Computed values

* TiCl₄ on the unhydrogenated diamond(100) (2×1) surface with symmetric C–C dimers, intact molecule, surface coverage 0.99 nm^-2: r²SCAN+rVV10 (remark: partly dissociated, with a bond stretched by over 18%) shortest Ti(adsorbate)-C(surface) bond length 2.10 Å, shortest Cl(adsorbate)-C(surface) bond length 1.81 Å, largest adsorption-induced change in Ti-Cl bond length 0.489 Å